Simulation summary

compound; case; method; mean bond length from Co to the ligand's O [Å]; mean bond length from Co to water [Å]; number of hydrogen bonds donated to the outer waters; number of hydrogen bonds accepted from the outer waters
[Co(HO2)3(H2O)3]⁻ anion in water; "octahedral, quartet, ligand bound by 3 O, protonated at O ×3; ligand, in any protonation state: peroxide"; B3LYP-D4/C-PCM with 12 explicit outer waters; 2.066; 2.202; 5; 8